Simulation summary

crystal & space group & functional & shortest distance between two atoms [Å] \\
\hline
Zr$_5$C$_2$N$_3$ & C2/m, no. 12 & GGA-PBEsol & 2.282 \\
Al5InAs6 & Cm & GGA-PBEsol & 2.445 \\
Al$_4$GeO$_8$ & C2/m, no. 12 & r²SCAN & 1.743 \\
tantalum niobium carbide Ta$_2$NbC$_3$ & C2/m, no. 12 & GGA-PBEsol & 2.205 \\
sodium lithium aluminum oxide NaLiAl$_2$O$_4$ & C2/m, no. 12 & GGA-PBEsol & 1.907 \\
magnesium copper titanium oxide MgCu$_2$TiO$_4$ & C2/m, no. 12 & GGA-PBE & 1.840 \\
AuAg$_3$ intermetallic & C2/m, no. 12 & LDA & 2.802 \\
Bi$_3$SbSeTe$_5$ & Cm, no. 8 & GGA-PBEsol & 2.839 \\
SnIn & C2/m & GGA-PBEsol & 3.284 \\
In$_3$Sn intermetallic & Cm, no. 8 & GGA-PBEsol & 2.831 \\